DFT results

Within DFT (PBEsol), ordered In0.5Ga0.5Te [I222, no. 23] ((001) plane strained biaxially by +2.4%) is found to have a maximum distance from In to its first-shell neighbors of 3.541 Å and a perpendicular strain ε⊥ along the (001) normal of -1.787 %.